crystal & symmetry & theory & cell volume per atom [Å^3/atom] \\
\hline
Bi$_2$ThO$_4$F$_2$ & C2/m & r²SCAN & 15.5 \\
Sr$_2$HgF$_6$ & Immm & r²SCAN & 15.5 \\
ScMoB4 & R-3m & r²SCAN & 9.5 \\
MoSI & F-43m & r2SCAN+rVV10 & 23.3 \\